Computed values

FeZr$_{2}$S$_{4}$ in Cm | r²SCAN | Curie-Weiss temperature θ$_{CW}$: -76 K
CaFeP2O7 in P-1 | r2SCAN+U | Curie-Weiss temperature θ$_{CW}$: -15 K
MnInF5 in C2/c | r2SCAN+U | Curie-Weiss temperature θ$_{CW}$: -16 K
Sc2ZrAs in Cmcm | r²SCAN | Curie-Weiss temperature θ$_{CW}$: -36 K
Gd$_{3}$Cu$_{3}$Sb$_{4}$ in I-43d | r²SCAN | Curie-Weiss temperature θ$_{CW}$: -44 K
Sc$_{2}$TiCo$_{2}$ in C2/c | r²SCAN | Curie-Weiss temperature θ$_{CW}$: 4.9 K
FrOsCl6 in C2/c | r2SCAN+rVV10 | Curie-Weiss temperature θ$_{CW}$: -76 K
TaFeGa in P-62m | r²SCAN | Curie-Weiss temperature θ$_{CW}$: -1160 K